largely disordered CdTi gate electrode on a-HfO2, interfacial oxygen 4.5 nm⁻²; r²SCAN with HSE06 band edges (remark: a learned potential made the glass; doubtful); hole injection barrier: 4.169 eV
Ru(0001) on Y2Si2O7(111) (thortveitite structure); r²SCAN+rVV10 (remark: this method failed a lab check: a work of adhesion's change between two substrates); work of interfacial separation per unit area: 1.05 J/m^2; work of adhesion Wad (at most 2γ_metal): 1.05 J/m^2; contact angle: 133 °
Bi(0001) in contact with KTaO3(110); r²SCAN+rVV10; metal–substrate distance: 2.56 Å
In in place of Ga at the interface of Pt(311) on GaN(10-10), 2.02×10¹⁴ per cm²; hybrid DFT (HSE06) (remark: an idealized interface; the same calculation in r2SCAN failed its lab check on Si and Ge); energy to transfer the dopant from the GaN interior to the interface: -0.79 eV; change in the conduction-band Schottky barrier with dopant segregation (doped − undoped): 0.14 eV